Simulation summary

Formula	Symmetry	Case	Method	Result
Fe3Pd3Ni2	Pmmm	-	TPSS	net magnetic moment 1.40 μB/atom
MgSTe3Zn3	Amm2	-2% uniaxial strain along [100]	r2SCAN	volume 27.1 Å³/atom
Ge5Te7	C2/m	-	PBEsol	volume 26.5 Å³/atom
AlCoGaLa	Cmc21	on the lattice of YCoAlGa	TM	density of states within about 0.2 eV of the Fermi level 0.532 states/eV per atom